InGa5Sb6 [R3]; hybrid DFT (HSE06); m_e* 0.04 m₀
ZnN6 [C2]; DFT (PBEsol) (remark: doubtful); m_e* 1.41 m₀
In₂GaPAs₂ [No. 44]; DFT (r2SCAN); m_e* 0.04 m₀
Ca₅TeSe₄ [No. 71]; optB86b-vdW (remark: doubtful); m_e* 0.39 m₀